First-principles data

At the DFT-PBEsol level, Lu substituting for Y in YRhPtSi2 (Cmme) (1 in 6) shows a substitutional energy of 0.38 eV.

According to DFT (r2SCAN), Nb substituting for Y in AlB2-type YB2 (P6/mmm) (1 in 18) has a substitutional energy of -0.50 eV.

According to DFT-PBEsol, S substituting for O (SO) (4-fold site) in NaBa$_2$Ta$_3$O$_9$ (P$\bar{3}$m1, trigonal) (1-in-18 replacement) has a substitutional energy of 3.62 eV.

At the vdW-DF-C09 level, Si substituting for In (SiIn) (site 3 of 3) in ordered In$_{0.75}$Ga$_{0.25}$Se (P$\bar{1}$, triclinic) (1-in-12 replacement) (remark: doubtful: it includes the strain energy of another functional's geometry) shows a substitutional energy of 1.35 eV.

According to optB88-vdW, Ga substituting for Zn in CdHg2ZnS4 (R3m) (1 in 4) has a substitutional energy of 0.70 eV.

According to PET-OMat-S (machine-learned potential), Pt at a substitutional site (PtAl) in hcp Al (1-in-36 replacement) has a substitutional energy of -1.79 eV.

At the DFT (r2SCAN) level, Mo substituting for Mn (MoMn) in Y$_2$MnPt$_3$Si$_4$ (P$\bar{4}$m2, tetragonal) (1-in-4 replacement) (remark: doubtful: the cells may be in different spin or electronic states, so their differences needn't come from the stated change) shows a substitutional energy of -2.54 eV.

According to DFT-PBEsol, Al substituting for Ti (AlTi) in rock-salt TiN (1-in-16 replacement) has a substitutional energy of 1.70 eV.

At the PET-OMat-S (machine-learned potential) level, Ir substituting for Ga (IrGa) in ZB GaAs (1-in-16 replacement) shows a substitutional energy of 1.99 eV.

At the rMS-RPBEl level, Nb substituting for Ti (NbTi) in TiFe$_3$C (Pm$\bar{3}$m, cubic) (1-in-8 replacement) (remark: doubtful: it includes the strain energy of another functional's geometry) shows a substitutional energy of 0.77 eV.

At the DFT-PBEsol level, S substituting for Te (STe) (site 1 of 2) in La$_8$GeP$_3$Te$_4$ (R$\bar{3}$m, rhombohedral) (1-in-8 replacement) shows a substitutional energy of -0.89 eV.

According to DFT (r2SCAN), Ge substituting for Sb in CaZnSbH (R-3m) (1 in 8) has a substitutional energy of 1.10 eV.